Calculated properties

* VZrTiS6, sheet: DFT-PBEsol magnetization M 0.12 μB/atom